Computed values

Crystal, Space group, System, Method, Remark, Result
monoclinic CaNi3Sb2(100) slab, No. 12, 14.2 Å thick layer, DFT (LDA), doubtful: it includes the strain energy of another functional's geometry, surface energy σ 1.30 J/m2
trigonal As2Bi4Se3, No. 164, -, vdW-DF3-opt2, -, calculated gap between the highest occupied and lowest unoccupied levels 0.077 eV
tetragonal PdSbSr, No. 109, -, DFT-PBEsol, -, heat of formation -0.90 eV/atom
ScZn2Ga2, I4/mmm, -, DFT-r2SCAN, -, lattice parameter a 3.935 Å; cell parameter along the c axis 10.86 Å; calculated density 6.227 g/cc; average nearest-neighbor distance ⟨d_NN⟩ 2.544 Å; minimum distance between any two atoms 2.353 Å
monoclinic Ni3Ru4(001) slab, No. 12, 22.8 Å thick layer, DFT-PBEsol, -, average DOS within approximately ±0.2 eV of the Fermi level 1.159 states/eV per atom
orthorhombic TaTi4Tl3, No. 65, -, PET-OMat-S (machine-learned potential), -, Debye temperature from elastic constants 239.4 K
orthorhombic gold difluoride (AuF2), No. 64, "zinc at the gold position (Zn_Au), 1 out of 8", r2SCAN+D3(BJ), -, average DOS within approximately ±0.4 eV of the Fermi level 0.339 states/eV per atom
H2LiN, -, freestanding sheet, MS2, -, electron affinity 1.22 eV